Q: What does DFT-PBEsol give for Ca2PCl (P3m1)?
A: The electron effective mass is 0.75 m_e.

Task: estimate the DFT-PBEsol result for rhombohedral double perovskite TaBiBa2O6 ((0001) in-plane biaxial strain of -2%).
Answer: electron effective mass 0.47 m_e

Q: What does optB88-vdW give for GeSi3O8 (Immm) (+3% biaxial strain in the (010) plane)?
A: The electron effective mass is 0.37 m_e.

Q: What does DFT-PBE give for AlB2N3 (Fmm2)?
A: The electron effective mass is 0.49 m_e.

Q: What does DFT-r2SCAN give for GaAl2LuO6 (R3)?
A: The electron effective mass is 0.38 m_e.

Q: What does DFT-PBE give for Al2GaInN4 (Pm)?
A: The electron effective mass is 0.20 m_e.

Q: What does PW91 give for rhombohedral aluminum carbide ((0001) in-plane biaxial strain of +1.6%) (remark: doubtful)?
A: The electron effective mass is 0.33 m_e.

Task: estimate the DFT-r2SCAN result for InSc2N3 (Immm) (-3.6% uniaxial strain parallel to [100]).
Answer: electron effective mass 0.43 m_e